HfO2(-111) (monoclinic, hydroxylated, 2.3 terminal OH nm⁻² + 2.3 bridging OH nm⁻²), surface Hf atom (bonded to 6 O, and to O of the adsorbate; 1.6 Å below the adsorbate-free surface's top heavy atom) beside the adsorbed product of the step O-H* + O-Zr(OH)3* → (O)2Zr(OH)2* + H2O (earlier: ZrCl4 binds at O-H and loses Cl as HCl, then H2O replaces the grafted group's Cl with OH, releasing HCl (three times)), coverage 0.76 per nm² by r2SCAN+rVV10 (remark: the product may have lower forms) -> shortest Hf–O bond length 2.05 Å, longest Hf–O bond length 2.31 Å, length of the Hf-O bond to the adsorbed species 2.27 Å